We ran transition-state theory on r2SCAN+rVV10 on the reaction C4H9S* → C4H8 + SH* at a full inhibitor layer of butanethiol (bound by BuSH → C4H9S* + H*; 2.5 per nm²) on clean TiC (100) facet (1.21 nm² supercell) (remark: this method missed its lab check on layers' densities and losses) and found that its Arrhenius activation energy of the forward reaction at 250 °C is 1.35 eV, its decadic logarithm of the prefactor k0 (in s⁻¹) for the forward step at 250 °C is 14.5, its log10 of the forward reaction rate constant in s⁻¹, T = 250 °C is 1.5 and its log10 of the attempt frequency for desorption of the volatile product in s⁻¹ at 250 °C is 15.7.
When tetrakis(dimethylamido)hafnium adsorbed on a full inhibitor layer of 1,2-ethanedithiol (bound by ethanedithiol → C2H5S2* + ½ H2; 3.2 per nm²), less one molecule per cell, on Ru(0001) (clean surface) (1.57 nm² supercell) is calculated with transition-state theory on rev-vdW-DF2//r2SCAN+rVV10 (remark: not checked against measurements; with estimated vibrations), the Arrhenius activation energy for molecular desorption (250 °C) is 0.84 eV, the log10 of the molecular desorption rate constant in s⁻¹ at 150 °C is 9.0, the log10 of the molecular desorption rate constant in s⁻¹ at 250 °C is 11.0 and the log10 of the molecular desorption rate constant in s⁻¹ at 350 °C is 12.3.
When the reaction O-[C3H9Si]* + Hf(NMe2)4 → O-Hf(NMe2)3* + [C3H9Si]NMe2 (Hf(NMe2)4 = tetrakis(dimethylamido)hafnium) at a full inhibitor layer of (dimethylamino)trimethylsilane (bound by SiMe3(NMe2) + H* → SiC3H9* + C2H7N; 2.5 per nm²), less one molecule per cell, on a-Si2N2O surface with 1.7 NH2 nm⁻², 3.4 OH nm⁻² and 3.4 NH nm⁻² (surface cell area 1.18 nm², p = 10 Pa) is calculated with transition-state theory on HSE06-D3(BJ)//r2SCAN+rVV10 (remark: not checked against measurements; from a constrained structure, not a true saddle; its edge-sharing tetrahedra may be unusually reactive; one patch of a glass that a learned potential made; the slab has a lower form; with estimated vibrations), the base-10 logarithm of the unimolecular rate constant from the adsorbed state in s⁻¹ at 250 °C is -16.7.
When the reaction Ru(dmbd)(CO)3 → Ru(dmbd)(CO)2* + CO* (Ru(dmbd)(CO)3 = tricarbonyl(2,3-dimethylbutadiene)ruthenium) on NiSi(010) (bare, space group Pnma, shortest axis b) (surface cell area 1.13 nm², p = 10 Pa) is calculated with transition-state theory on r2SCAN+rVV10 (remark: this method missed its lab check on sticking probabilities; a lower, reacted state exists; the slab has a lower form), the lg(k_rev/s⁻¹), T = 250 °C is 5.6.
We ran transition-state theory on optB88-vdW//r2SCAN+rVV10 on the reaction HfCl4 → HfCl3* + Cl* on bare β-Mo2N(001) (surface cell area 1.44 nm², p = 10 Pa) (remark: r2SCAN+rVV10 missed its lab check on sticking probabilities; its electronic state is in doubt; r2SCAN+rVV10's magnetism here may be an artefact; the slab has a lower form) and found that its Arrhenius activation energy of the reaction from the adsorbed state at 250 °C is 0.84 eV, its base-10 logarithm of the unimolecular rate constant from the adsorbed state in s⁻¹ at 250 °C is 5.3 and its log10 of the forward rate per site in s⁻¹ at 250 °C, ignoring the reverse reaction is 4.1.
When the reaction Cl* + Hf(NEtMe)4 → NEtMe* + HfCl(NEtMe)3 (Hf(NEtMe)4 = tetrakis(ethylmethylamido)hafnium) on Si(100)-(2×1):Cl with one Cl per dimer atom (1.18 nm² supercell) is calculated with HSE06-D3(BJ)//r2SCAN+rVV10 (remark: not checked against measurements), the reaction energy to the fully separated products, referenced to the separated reactants is -0.78 eV and the reaction energy from the separated reactants to the separated products, with the surface annealed is -0.90 eV.
We ran transition-state theory on rev-vdW-DF2//r2SCAN+rVV10 on tricarbonyl(trimethylenemethane)ruthenium adsorbed on a full inhibitor layer of iodoethane (bound by EtI → C2H5* + I*; 1.7 per nm²) on clean TiN (100) facet (1.78 nm² supercell) (remark: not checked against measurements; its electronic state is in doubt; with estimated vibrations) and found that its Arrhenius activation energy for molecular desorption (250 °C) is 1.08 eV, its log10 of the molecular desorption rate constant in s⁻¹ at 150 °C is 6.5, its log10 of the molecular desorption rate constant in s⁻¹ at 250 °C is 8.9 and its log10 of the molecular desorption rate constant in s⁻¹ at 350 °C is 10.6.
We ran r2SCAN+rVV10 on TiCl4 adsorbed on a full inhibitor layer of (dimethylamino)trimethylsilane (bound by SiMe3(NMe2) + H* → SiC3H9* + C2H7N; 3.4 per nm²), less one molecule per cell, on amorphous TiO2 surface bearing 4.1 OH groups per nm² (1.46 nm² supercell) (remark: not checked against measurements; includes a rearrangement of the surface; it binds more strongly between the inhibitors; one patch of a glass that a learned potential made) and found that its molecular ΔE_ads (negative for binding) is -1.09 eV.
When MoCl5 adsorbed on hydroxylated monoclinic HfO2(-111), with 2.3 terminal OH and 2.3 bridging OH per nm² (1.31 nm² cell) is calculated with ωB97M-V//r2SCAN+rVV10 (remark: not checked against measurements; includes a rearrangement of the surface), the molecular ΔE_ads (negative for binding) is -3.44 eV.
We ran transition-state theory on rev-vdW-DF2//r2SCAN+rVV10 on the reaction [C6H6N]* + HfCl4 → Cl* + [C6H6N]HfCl3 at a full inhibitor layer of aniline (bound by aniline + OH* → C6H6N* + H2O; 3.3 per nm²) on hydroxylated hexagonal La2O3(0001) (10.0 OH/nm²) (surface cell area 1.20 nm², p = 10 Pa) (remark: not checked against measurements; from a constrained structure, not a true saddle; the constraint may raise the top; the products lie above the transition state; the slab has a lower form; the surface has many forms, and lower ones may exist; with estimated vibrations) and found that its Arrhenius activation energy of the reaction from the adsorbed state at 250 °C is 0.45 eV, its base-10 logarithm of the unimolecular rate constant from the adsorbed state in s⁻¹ at 250 °C is 8.8 and its base-10 logarithm of the reactive sticking coefficient, 250 °C is -5.8.
We ran transition-state theory on rev-vdW-DF2//r2SCAN+rVV10 on the reaction C4H11Si* → C4H9* + H2Si* at a full inhibitor layer of butylsilane (bound by SiH3(nBu) → SiC4H11* + ½ H2; 4.7 per nm²) on bare W(110) (1.48 nm² cell) (remark: r2SCAN+rVV10 missed its lab check on layers' densities and losses; a higher saddle may lie on the way; the products may lie far above their lowest places; with estimated vibrations) and found that its lg(k_rev/s⁻¹), T = 250 °C is 9.2.
We ran transition-state theory on rev-vdW-DF2//r2SCAN+rVV10 on the reaction Ru(EtCp)(dmpd) → C14H19Ru* + H* (by C-H scission; Ru(EtCp)(dmpd) = (2,4-dimethylpentadienyl)(ethylcyclopentadienyl)ruthenium) on Pt(111) (clean surface) (surface cell area 1.07 nm², p = 10 Pa) (remark: this method missed its lab check on sticking probabilities; a higher saddle may lie on the way; crowded by its periodic images; its electronic state is in doubt) and found that its lg(k_rev/s⁻¹), T = 250 °C is 6.1 and its base-10 logarithm of the reactive sticking coefficient, 250 °C is 0.0.
When MoO2Cl2 adsorbed on a full inhibitor layer of aniline (bound by aniline → C6H6N* + ½ H2; 3.0 per nm²), less one molecule per cell, on bare Rh(111) (0.99 nm² cell, gas at 10 Pa) is calculated with transition-state theory on r2SCAN+rVV10 (remark: not checked against measurements; r2SCAN+rVV10's magnetism here may be an artefact; with estimated vibrations), the log10 θeq of the intact molecule at 400 °C, neglecting reactions is 0.0.
We ran rev-vdW-DF2//r2SCAN+rVV10 on the reaction Ru(acac)2* + H2 → RuH(acac)* + Hacac on AlN(0001), with NH2 on three in four of the top Al atoms and NH3 on the rest, carrying the product of N-H* + Ru(acac)3 → N-Ru(acac)2* + Hacac (1.00 nm² cell) (remark: not checked against measurements; the gaseous product is hardly bound there; the polar slab has an unscreened field; the precursor's own reaction is doubtful) and found that its ΔE_rxn (separated reactants → adsorbed products) is 0.92 eV.
We ran ωB97M-V//r2SCAN+rVV10 on the reaction [C4H10O3P]* + Ru(tmm)(CO)3 → [C4H10O3P]Ru(tmm)(CO)2* + CO (Ru(tmm)(CO)3 = tricarbonyl(trimethylenemethane)ruthenium) at a full inhibitor layer of butylphosphonic acid (bound by BuPO3H2 + OH* → PC4H10O3* + H2O; 4.7 per nm²) on amorphous Ta2O5 surface bearing 4.7 OH groups per nm² (1.27 nm² supercell) (remark: not checked against measurements; a higher saddle may lie on the way; from a constrained structure, not a true saddle; one patch of a glass that a learned potential made; the slab has a lower form) and found that its transition-state energy relative to the separated reactants is 1.88 eV and its activation barrier relative to the adsorbed state is 2.50 eV.
When Mo(C6H6)2 adsorbed on amorphous MoO3 with 4.1 OH per nm² (a model of molybdenum's native oxide) (1.46 nm² cell) is calculated with optB88-vdW//r2SCAN+rVV10 (remark: not checked against measurements; a structure isn't fully relaxed; one patch of a glass that a learned potential made), the molecular ΔE_ads (negative for binding) is -2.50 eV.